DFT results

compound	symmetry	system	functional	result
La2ZnP4	P21	(101) surface	r2SCAN	surface energy 0.78 J/m2
Bi2MgCd2I3Br9	P31m	substitutional Pb on the Bi site	the study of a defect (r2SCAN+rVV10, against HSE06's band edges)	defect's formation energy in mid-gap, under the growth that favours it 0.73 eV